compound & case & method & remark & result \\
\hline
reaction Rh(EtCp)(cod)* → Rh(cyclo[C(CHCH3)CHCHCHCH])(cod)* + H* on Rh(211) precovered with 7.9 NH per nm² & 1.78 nm² cell, cod: 1,5-cyclooctadiene & harmonic transition-state theory on RPBE//rev-vdW-DF2 & any barrier to entering the layer is left out; may be too fast, as any rise to the separated fragments isn't counted & log10 of the reactive sticking probability at 300 °C, assuming no blocking by the layer -15.6 \\
reaction Ru(CH2CHCH2)2(cod)* → Ru(CH2CHCH2)(CH2CCH2)(cod)* + H* on Ru(0001) precovered with 1.9 CH2CHCH2 per nm² & 1.59 nm² cell, cod: 1,5-cyclooctadiene & harmonic transition-state theory on RPBE//rev-vdW-DF2 & any barrier to entering the layer is left out; may be too fast, as any rise to the separated fragments isn't counted & log10 of the reactive sticking probability at 300 °C, assuming no blocking by the layer -15.8 \\
reaction Ti(N(CH3)2)3(Cp)* → Ti(CH3NCH2)(N(CH3)2)2(Cp)* + H* on Si-terminated C54-TiSi2(111) precovered with 17.6 Ti per nm² & 1.82 nm² cell & harmonic transition-state theory on r2SCAN+rVV10//rev-vdW-DF2 & the same calculation in rev-vdW-DF2 missed its lab check on clean surfaces' barriers; the program warned about an electronic state; may be too fast, as any rise to the separated fragments isn't counted & log10 of the reactive uptake coefficient per gas-surface collision at T = 300 °C 0.0 \\
reaction Sc(Me-amd)Cp2* → Sc(CH3NC(CH3)NCH2)Cp2* + H* on Al/Sc-terminated Al3Sc(111) precovered with 10.3 Sc per nm² & 2.03 nm² cell, Me-amd: N,N'-dimethylacetamidinate & harmonic transition-state theory on r2SCAN+rVV10//rev-vdW-DF2 & the same calculation in rev-vdW-DF2 missed its lab check on clean surfaces' barriers; may be too fast, as any rise to the separated fragments isn't counted; further bonds break past the saddle & log10 of the reactive uptake coefficient per gas-surface collision at T = 300 °C 0.0 \\
the reaction SiH2Cl2* → SiH2Cl* + Cl* on Ni/Si-terminated NiSi(111) precovered with 1.7 CH2CHCH2 per nm² & 1.16 nm² cell & harmonic transition-state theory on RPBE//rev-vdW-DF2 & any barrier to entering the layer is left out; the saddle is mainly another motion than the bond's breaking & log10 of the reactive sticking probability at 300 °C, assuming no blocking by the layer -9.6 \\
reaction Ir(EtCp)(cod)* → Ir(cyclo[CCH2CH2CHCHCH2CH2CH])(EtCp)* + H* on Ir(111) precovered with 5.6 CO per nm² & 1.61 nm² cell, cod: 1,5-cyclooctadiene & harmonic transition-state theory on optB88-vdW//rev-vdW-DF2 & the same calculation in rev-vdW-DF2 missed its lab check on clean surfaces' barriers; the barrier may be too high, as the path starts above the reactants' lowest state; any barrier to entering the layer is left out; may be too fast, as any rise to the separated fragments isn't counted & log10 of the reactive sticking probability at 300 °C, assuming no blocking by the layer -0.6 \\
reaction Ni(acac)2* → Ni(acac)* + acac* on Al/Ni-terminated NiAl(110) precovered with 21.9 Ni per nm² & 1.64 nm² cell, acac: acetylacetonate & harmonic transition-state theory on RPBE//rev-vdW-DF2 & may include the slab's own magnetism; only an estimate, as no saddle converged; may be too fast, as any rise to the separated fragments isn't counted & log10 of the reactive uptake coefficient per gas-surface collision at T = 300 °C -6.8 \\
reaction Ru(C6H6)(chd)* → Ru(cyclo[CCHCHCHCHCH])(chd)* + H* on Al-terminated RuAl(100) precovered with 1.2 chd per nm² & 1.61 nm² cell, chd: 1,3-cyclohexadiene & harmonic transition-state theory on RPBE//rev-vdW-DF2 & the barrier may be too low, as DFT didn't follow the whole path; any barrier to entering the layer is left out; may be too fast, as any rise to the separated fragments isn't counted & log10 of the reactive sticking probability at 300 °C, assuming no blocking by the layer -19.1 \\
reaction SiH3N(CH3)2* → N(CH3)2* + SiH3* on Si-terminated CoSi2(111) precovered with 4.0 (Cp) per nm² & 1.49 nm² cell & harmonic transition-state theory on RPBE//rev-vdW-DF2 & the layer has a lower arrangement that the search missed; the barrier may be too high, as the path starts above the reactants' lowest state; the barrier may be too low, as DFT didn't follow the whole path; may be too fast, as any rise to the separated fragments isn't counted & log10 of the reactive sticking probability at 300 °C, assuming no blocking by the layer -30.8 \\
reaction SiHCl3* → SiHCl2* + Cl* on Si-terminated Mo3Si(110) precovered with 3.0 CO per nm² & 1.35 nm² cell & harmonic transition-state theory on optB88-vdW//rev-vdW-DF2 & the same calculation in rev-vdW-DF2 missed its lab check on clean surfaces' barriers; any barrier to entering the layer is left out; DFT didn't follow the whole path & log10 of the reactive sticking probability at 300 °C, assuming no blocking by the layer -0.1 \\
*HCOOH → *CHOH + *O on (CH3)3CN*-precovered Mo(110), 1.7 (CH3)3CN* nm⁻² & 1.75 nm² cell & harmonic transition-state theory on rev-vdW-DF2 & this method missed its lab check on clean surfaces' barriers; any barrier to entering the layer is left out & log10 of the reactive sticking probability at 300 °C, assuming no blocking by the layer 0.0 \\
reaction TiCl4* → TiCl3* + Cl* on Al-terminated Al3Ti(110) precovered with 7.1 CH3 per nm² & 1.4 nm² cell & harmonic transition-state theory on RPBE//rev-vdW-DF2 & the layer has a lower arrangement that the search missed; the surface itself rearranges; the layer rearranges into a higher form than its reference, and a lower one may exist; the search may have missed a lower arrangement of the layer; the layer is metastable; getting through the layer probably has a higher barrier; only an estimate, as no saddle converged; may be too fast, as any rise to the separated fragments isn't counted & log10 of the reactive sticking probability at 300 °C, assuming no blocking by the layer -28.6 \\
reaction SiH3N(CH3)2* → SiH2N(CH3)2* + H* on Ru/Si-terminated CsCl-type RuSi(110) precovered with 7.2 Cl per nm² & 0.97 nm² cell & harmonic transition-state theory on rev-vdW-DF2 & this method missed its lab check on clean surfaces' barriers; the barrier may be too high, as the path starts above the reactants' lowest state; the surface itself rearranges; the layer rearranges into a higher form than its reference, and a lower one may exist; may be too fast, as any rise to the separated fragments isn't counted & log10 of the reactive sticking probability at 300 °C, assuming no blocking by the layer 0.0 \\
the reaction WOF4* → WF4* + O* on Si-terminated tetragonal WSi2(112) precovered with 5.6 I per nm² & 1.24 nm² cell & harmonic transition-state theory on r2SCAN+rVV10//rev-vdW-DF2 & the same calculation in rev-vdW-DF2 missed its lab check on clean surfaces' barriers; the layer has a lower arrangement that the search missed; the surface itself rearranges; the layer rearranges into a higher form than its reference, and a lower one may exist; may include a further rebuilding of the surface; DFT didn't follow the whole path; may be too fast, as any rise to the separated fragments isn't counted & log10 of the reactive sticking probability at 300 °C, assuming no blocking by the layer -22.2 \\
SiI3CH3* → CH3* + SiI3* on HfSi(210) (Si-term., b < c < a) & - & harmonic transition-state theory on r2SCAN+rVV10//rev-vdW-DF2 & the same calculation in rev-vdW-DF2 missed its lab check on barriers; it probably has a faster way to split; only an estimate, as no saddle converged & log10 of the reactive uptake coefficient per gas-surface collision at T = 300 °C 0.0 \\
SiHCl3* scission to SiCl3* + H* on Si-terminated RhSi (011) (MnP structure type, axis convention b < a < c) precovered by 20.2 Rh nm⁻² & 1.58 nm² cell & harmonic transition-state theory on rev-vdW-DF2 & this method missed its lab check on clean surfaces' barriers; the path may rise further; only an estimate, as no saddle converged; may be too fast, as any rise to the separated fragments isn't counted; further bonds break past the saddle & log10 of the reactive uptake coefficient per gas-surface collision at T = 300 °C 0.0 \\